Simulation summary

- Cr3Se3S (Cm), at 300 K: r2SCAN (remark: metallic, and in good metals electrons carry most of the heat; the lattice part leaves out scattering by electrons, so may be too high) lattice thermal conductivity along the a axis 3.9 W m⁻¹ K⁻¹, lattice thermal conductivity along the b axis 6.7 W m⁻¹ K⁻¹, κ_lat (c axis) 4.1 W m⁻¹ K⁻¹
- strontium germanate (P2₁2₁2₁, orthorhombic), T/K = 300: r2SCAN lattice thermal conductivity along the a axis 2.1 W m⁻¹ K⁻¹, lattice thermal conductivity along the b axis 2.0 W m⁻¹ K⁻¹, κ_lat (c axis) 1.4 W m⁻¹ K⁻¹
- HfO₁₂Sr₄Zr₃ (P1̄, triclinic), T/K = 300: r2SCAN lattice component of thermal conductivity (κ_l) 3.7 W m⁻¹ K⁻¹, isotopically pure lattice thermal conductivity 3.7 W m⁻¹ K⁻¹, lattice contribution to the thermal conductivity with 100 nm grains 2.8 W m⁻¹ K⁻¹, lattice thermal diffusivity 1.5 mm²/s, isochoric heat capacity Cv 2.46 MJ/(m³ K), anharmonic linewidth/frequency (heat-capacity-weighted, %) 3.0
- GaMnSr₂Te₅ (Cmc2₁, orthorhombic), T/K = 300: r²SCAN+rVV10 (remark: metallic, and in good metals electrons carry most of the heat; the lattice part leaves out scattering by electrons, so may be too high) lattice thermal conductivity along the a axis 1.5 W m⁻¹ K⁻¹, lattice thermal conductivity along the b axis 0.42 W m⁻¹ K⁻¹, κ_lat (c axis) 0.48 W m⁻¹ K⁻¹
- AlMnSi (I4mm, tetragonal), T/K = 600: r2SCAN lattice thermal conductivity along the a axis 17 W m⁻¹ K⁻¹, lattice thermal conductivity along the b axis 17 W m⁻¹ K⁻¹, κ_lat (c axis) 15 W m⁻¹ K⁻¹
- HfMnO₆Sr₂ (I4/m, tetragonal), T/K = 300: r²SCAN+U lattice component of thermal conductivity (κ_l) 4.2 W m⁻¹ K⁻¹, isotopically pure lattice thermal conductivity 4.2 W m⁻¹ K⁻¹, lattice contribution to the thermal conductivity with 100 nm grains 3.8 W m⁻¹ K⁻¹, lattice thermal diffusivity 1.6 mm²/s, isochoric heat capacity Cv 2.69 MJ/(m³ K), anharmonic linewidth/frequency (heat-capacity-weighted, %) 2.7
- monoclinic Cu2SiS3 (Cc), at 300 K: r2SCAN lattice thermal conductivity along the a axis 4.8 W m⁻¹ K⁻¹, lattice thermal conductivity along the b axis 4.2 W m⁻¹ K⁻¹, κ_lat (c axis) 4.7 W m⁻¹ K⁻¹; vs experiment: thermal conductivity = 1.2 W/(m K) (low-temperature allotrope, polycrystal, 298 K)
- Mn₅O₁₅Sr₆ (R32, rhombohedral), T/K = 300: r²SCAN+U lattice component of thermal conductivity (κ_l) 2.0 W m⁻¹ K⁻¹, isotopically pure lattice thermal conductivity 2.0 W m⁻¹ K⁻¹, lattice contribution to the thermal conductivity with 100 nm grains 1.8 W m⁻¹ K⁻¹, lattice thermal diffusivity 0.80 mm²/s, isochoric heat capacity Cv 2.55 MJ/(m³ K), anharmonic linewidth/frequency (heat-capacity-weighted, %) 3.6
- CoF₄Mg (I4₁md, tetragonal), T/K = 600: r²SCAN+U lattice component of thermal conductivity (κ_l) 4.9 W m⁻¹ K⁻¹, isotopically pure lattice thermal conductivity 4.9 W m⁻¹ K⁻¹, lattice contribution to the thermal conductivity with 100 nm grains 4.3 W m⁻¹ K⁻¹, lattice thermal diffusivity 1.4 mm²/s, isochoric heat capacity Cv 3.49 MJ/(m³ K), anharmonic linewidth/frequency (heat-capacity-weighted, %) 4.2
- MgCd4O5 (I-4), at 300 K: r2SCAN lattice thermal conductivity along the a axis 8.3 W m⁻¹ K⁻¹, lattice thermal conductivity along the b axis 8.3 W m⁻¹ K⁻¹, κ_lat (c axis) 6.5 W m⁻¹ K⁻¹
- Cs2NaErF6 (Fm-3m), at 300 K: r2SCAN lattice component of thermal conductivity (κ_l) 1.1 W m⁻¹ K⁻¹, isotopically pure lattice thermal conductivity 1.1 W m⁻¹ K⁻¹, lattice contribution to the thermal conductivity with 100 nm grains 0.91 W m⁻¹ K⁻¹, lattice thermal diffusivity 0.52 mm²/s, isochoric heat capacity Cv 2.09 MJ/(m³ K), anharmonic linewidth/frequency (heat-capacity-weighted, %) 6.0
- Al₂BaO₇Sb₂ (R32, rhombohedral), T/K = 300: r2SCAN lattice thermal conductivity along the a axis 3.2 W m⁻¹ K⁻¹, lattice thermal conductivity along the b axis 3.2 W m⁻¹ K⁻¹, κ_lat (c axis) 2.1 W m⁻¹ K⁻¹
- Be₂MgS₃ (Cc, monoclinic), T/K = 300: r2SCAN lattice thermal conductivity along the a axis 22 W m⁻¹ K⁻¹, lattice thermal conductivity along the b axis 22 W m⁻¹ K⁻¹, κ_lat (c axis) 22 W m⁻¹ K⁻¹
- O₄Sn₂Ti (P4₂/mbc, tetragonal), T/K = 300: r2SCAN lattice component of thermal conductivity (κ_l) 3.3 W m⁻¹ K⁻¹, isotopically pure lattice thermal conductivity 3.3 W m⁻¹ K⁻¹, lattice contribution to the thermal conductivity with 100 nm grains 2.6 W m⁻¹ K⁻¹, lattice thermal diffusivity 1.5 mm²/s, isochoric heat capacity Cv 2.18 MJ/(m³ K), anharmonic linewidth/frequency (heat-capacity-weighted, %) 5.8
- BiCa₂OSbSr₂ (I4mm, tetragonal), T/K = 600: r²SCAN+rVV10 lattice component of thermal conductivity (κ_l) 1.6 W m⁻¹ K⁻¹, isotopically pure lattice thermal conductivity 1.6 W m⁻¹ K⁻¹, lattice contribution to the thermal conductivity with 100 nm grains 1.2 W m⁻¹ K⁻¹, lattice thermal diffusivity 1.1 mm²/s, isochoric heat capacity Cv 1.47 MJ/(m³ K), anharmonic linewidth/frequency (heat-capacity-weighted, %) 6.7
- orthorhombic beryllium silicon nitride, T/K = 300: r2SCAN lattice component of thermal conductivity (κ_l) 140 W m⁻¹ K⁻¹, isotopically pure lattice thermal conductivity 150 W m⁻¹ K⁻¹, lattice contribution to the thermal conductivity with 100 nm grains 55 W m⁻¹ K⁻¹, lattice thermal diffusivity 57 mm²/s, isochoric heat capacity Cv 2.52 MJ/(m³ K), anharmonic linewidth/frequency (heat-capacity-weighted, %) 0.16